| compound | symmetry | case | functional | calculated band gap [eV] |
|---|---|---|---|---|
| InAl<sub>2</sub>PAs<sub>2</sub>(010) surface | Cm | thickness t = 4.1 Å | HSE06@PBE | 2.60 |